Computed values

Calculations on the (010) surface of monoclinic GaAl₃N₂P₂ [Cm, #8] (slab thickness = 8.6 Å) with r2SCAN meta-GGA yield a specific surface energy of 0.38 J/m^2.
With r2SCAN+rVV10, we obtain for the (110) surface of Co2PtNi2Al5 [P4/mmm] (8.0 Å film) a specific surface energy of 2.17 J/m^2.
Calculations on the (10-10) surface of La3Pt2NiIn3 [P-62m] (13.1 Å film) with DFT-LDA (remark: doubtful: it includes the strain energy of another functional's geometry) yield a specific surface energy of 1.31 J/m^2.
With N12, we obtain for the (10-10) surface of rhombohedral Sc₄AgCu₂Ga [R-3m, #166] (slab thickness = 6.7 Å) (remark: doubtful: it includes the strain energy of another functional's geometry) a specific surface energy of 1.56 J/m^2.
Calculations on the (101) surface of tetragonal Ag₃Cu₇ [P4/mmm, #123] (slab thickness = 11.2 Å) with HSE06 hybrid DFT (remark: doubtful: it includes the strain energy of another functional's geometry) yield a specific surface energy of 1.14 J/m^2.
Calculations on the (001) surface of orthorhombic MgScGa [Pnma, #62] (slab thickness = 4.1 Å) with PET-OMAD-S (machine-learned potential) yield a specific surface energy of 1.20 J/m^2.
Calculations on the (010) surface of monoclinic BaSrCrO₄ [P2₁/m, #11] (slab thickness = 11.5 Å) with r2SCAN meta-GGA yield a specific surface energy of 0.58 J/m^2.
Calculations on the (010) surface of Ag2MnCr2S6 [C2/m] (15.4 Å film) with HISS (remark: doubtful: it includes the strain energy of another functional's geometry) yield a specific surface energy of 0.69 J/m^2.